KGeBr3 in R3c (temperature: 300) was studied in Boltzmann equation in PET-MAD, on a structure that the potential relaxed and DFT didn't, where its average phonon linewidth as a percentage of frequency at 300 K from a BTE calculation with a machine learning potential (MLP) equals 14.70 %.

Mg7NiO8 in R-3m, rhombohedral (temperature: 300) was studied in Boltzmann equation in PET-OMat, on a structure that the potential relaxed and DFT didn't, where its average phonon linewidth as a percentage of frequency at 300 K from a BTE calculation with a machine learning potential (MLP) equals 1.01 %, its 4-phonon scattering normalised by total scattering for heat-transporting modes at 300 K (phonon Boltzmann equation, MLFF) equals 10.2 % and its κ-weighted median phonon MFP (MLIP, BTE, 300 K) equals 13.5 nm.

Within Boltzmann equation in PET-MAD, on a structure that the potential relaxed and DFT didn't, Zn2SnO4 in R-3, rhombohedral (temperature: 300) is found to have an average phonon linewidth as a percentage of frequency at 300 K from a BTE calculation with a machine learning potential (MLP) of 8.48 %.

Within Boltzmann equation in PET-MAD, on a structure that the potential relaxed and DFT didn't, Cs3TaTe4 in Pnma, orthorhombic (temperature: 300) is found to have an average phonon linewidth as a percentage of frequency at 300 K from a BTE calculation with a machine learning potential (MLP) of 11.44 %.